compound & space group & method & calculated band gap [eV] \\
\hline
TiRuIr2O8 & Pmmm, #47 & PBE & 0.00 \\